Computed values

MgScCu2 (#225), +1% equibiaxial strain in (111); GGA-PBEsol; density of states within about 0.2 eV of the Fermi level: 0.689 states/eV per atom; mean Fermi velocity: 4.889 10⁵ m/s; energy relative to the unstrained cell: 1.828 meV/atom; mean in-plane stress, positive in tension: 1.795 GPa
CsRb3H4Se4 (P1); HSE; mean electron effective mass: 0.35 electron masses
Cs2Pd2PtSe4 (#69), -1.5% equibiaxial strain in (010); r²SCAN; longest distance from Cs to its first shell of neighbours: 4.301 Å; strain normal to the (010) plane: 1.166 %
Pd5Ni (#123); HISS; density of states within about 0.2 eV of the Fermi level: 0.415 states/eV per atom; spin polarisation near the Fermi level: -59.13 %; largest spin moment on one atom: 1.481 μB